Calculated properties

Formula	Case	Method	Result
gaseous CO	name: carbon monoxide	ωB97M-V without VV10//ωB97X-D3(BJ)	dipole moment 0.07 D
gaseous Pd(mmp)2	mmp: 1-methoxy-2-methyl-2-propoxo	PBE0-D3(BJ)	dipole moment 1.08 D; HOMO level -5.47 eV; theoretical HOMO-LUMO energy gap 4.35 eV; zero-point vibrational correction 838.4 kJ/mol; standard molar entropy at 298 K 565 J/(mol K); harmonic IR peak position of the most intense band 990 cm^-1